Computed values

Hf$_{2}$LaNaO$_{6}$ (space group I$\bar{4}$2m, #121) | r2SCAN meta-GGA | hole effective mass m$_{h}$* harmonically averaged over directions: 1.197 m_0
O$_{5}$PV (space group C2/m, #12) | WC | hole effective mass m$_{h}$* harmonically averaged over directions: 2.232 m_0
Cd2TiSnO6 (space group R3), +2% biaxial strain in the (0001) plane | GLLB-SC (remark: doubtful) | hole effective mass m$_{h}$* harmonically averaged over directions: 1.733 m_0
CdIn$_{4}$O$_{8}$Zn (space group F$\bar{4}$3m, #216) | DFT (PBE) (remark: doubtful) | hole effective mass m$_{h}$* harmonically averaged over directions: 3.734 m_0
ordered GaSe$_{0.5}$S$_{0.5}$, two-dimensional crystal | PBE+D3 | hole effective mass m$_{h}$* harmonically averaged over directions: 3.302 m_0
BeLa$_{2}$Sb$_{2}$Te (space group P$\bar{6}$m2, #187) | r²SCAN+SOC | hole effective mass m$_{h}$* harmonically averaged over directions: 0.425 m_0
O$_{4}$TaY (space group Pmn2$_{1}$, #31) | DFT (PBE) (remark: doubtful) | hole effective mass m$_{h}$* harmonically averaged over directions: 4.582 m_0
Mg2ZnO3 (space group P-3m1), -0.5% biaxial strain in the (11-20) plane | optB88-vdW | hole effective mass m$_{h}$* harmonically averaged over directions: 1.132 m_0 | energy difference ΔE with respect to the unstrained lattice: 0.504 meV atom⁻¹ | mean in-plane stress σ$_{∥}$ (positive = tensile): -1.651 GPa
Al2GaN3 (space group Cm) | DFT (PBE) | hole effective mass m$_{h}$* harmonically averaged over directions: 0.642 m_0
ScNbO4 (space group P-4m2) | rev-vdW-DF2 | hole effective mass m$_{h}$* harmonically averaged over directions: 1.289 m_0
HfNaO$_{6}$ScTi (space group F$\bar{4}$3m, #216) | r2SCAN meta-GGA (remark: doubtful) | hole effective mass m$_{h}$* harmonically averaged over directions: 1.122 m_0
CaINNa$_{2}$ (space group P4/mmm, #123) | mBJ | hole effective mass m$_{h}$* harmonically averaged over directions: 0.793 m_0
zinc-blende GeC (space group F-43m), +2% biaxial strain in the (001) plane | GFN1-xTB (tight binding) | hole effective mass m$_{h}$* harmonically averaged over directions: 0.466 m_0 | energy difference ΔE with respect to the unstrained lattice: 8.653 meV atom⁻¹ | mean in-plane stress σ$_{∥}$ (positive = tensile): 5.470 GPa
O$_{4}$PbSi (space group P2$_{1}$, #4) | DFT (PBE) (remark: doubtful) | hole effective mass m$_{h}$* harmonically averaged over directions: 6.438 m_0
AlGaO$_{4}$Zn (space group Imma, #74), biaxial ε$_{∥}$ = -2.4%, (001) plane | DFT (PBEsol) | hole effective mass m$_{h}$* harmonically averaged over directions: 1.652 m_0 | energy difference ΔE with respect to the unstrained lattice: 9.887 meV atom⁻¹ | mean in-plane stress σ$_{∥}$ (positive = tensile): -6.509 GPa
Au$_{3}$S$_{2}$TaTe$_{2}$ (space group Cmm2, #35), biaxial ε$_{∥}$ = -2.4%, (010) plane | DFT (PBE) | hole effective mass m$_{h}$* harmonically averaged over directions: 0.327 m_0
BaO$_{6}$SrTi$_{2}$ (space group P4/mmm, #123) | RPBE (remark: doubtful) | hole effective mass m$_{h}$* harmonically averaged over directions: 1.188 m_0
rock-salt OZn, biaxial ε$_{∥}$ = -0.8%, (001) plane | GLLB-SC (remark: doubtful) | hole effective mass m$_{h}$* harmonically averaged over directions: 0.866 m_0; vs experimental value: unstrained OZn (P63mc): hole mass = 0.59 m_e (overall value)
Cl$_{2}$Mn, two-dimensional crystal, with the lattice vectors of MgCl$_{2}$ | WC | hole effective mass m$_{h}$* harmonically averaged over directions: 1.055 m_0 | largest atomic spin magnetic moment: 4.615 μ_B
Cs$_{2}$I$_{6}$InK (space group Fm$\bar{3}$m, #225), +2.4% (001) biaxial strain, out-of-plane dimension fixed | r2SCAN meta-GGA (remark: doubtful) | hole effective mass m$_{h}$* harmonically averaged over directions: 1.323 m_0
Ge$_{6}$Si$_{5}$Sn (space group Cm, #8), -0.5% [010] uniaxial strain | rev-vdW-DF2 | hole effective mass m$_{h}$* harmonically averaged over directions: 0.128 m_0
ordered W$_{0.75}$Mo$_{0.25}$S$_{2}$ (space group Imm2, #44), +1% [100] uniaxial strain | GFN1-xTB (tight binding) | hole effective mass m$_{h}$* harmonically averaged over directions: 1.008 m_0
HgPbSe$_{2}$ (space group P3m1, #156) | DFT (PBEsol) | hole effective mass m$_{h}$* harmonically averaged over directions: 0.514 m_0
OsSe2 (space group Pnnm) | DFT (PBEsol) (remark: doubtful) | hole effective mass m$_{h}$* harmonically averaged over directions: 0.606 m_0